YSc2In3N6 [P4/mmm, tetragonal] was studied in r²SCAN, where its cell parameter a equals 3.303 Å and its c-axis length equals 13.87 Å.
MoCo3Si5 [P3m1, trigonal] was studied in r²SCAN, where its cell parameter a equals 3.772 Å, its c-axis length equals 9.540 Å, its mass per unit volume equals 5.836 g/cm³, its average nearest-neighbor distance equals 2.301 Å and its closest atom–atom distance equals 2.277 Å.
cubic cesium silver iron chloride was studied in HSE06 (remark: not the ground state), where its cell parameter a equals 10.38 Å, its mass per unit volume equals 3.814 g/cm³, its average nearest-neighbor distance equals 2.698 Å and its closest atom–atom distance equals 2.406 Å. When it is measured, a = 10.202 Å (cubic double perovskite).
Ca3Ag2Zn [Cmmm, orthorhombic] was studied in r²SCAN, where its cell parameter a equals 5.178 Å, its unit cell dimension b equals 15.56 Å and its c-axis length equals 3.695 Å.